Computed values

formula; symmetry; functional; bulk modulus [GPa]
In2MoWN6; R3; PET-OMat-S (machine-learned potential); 155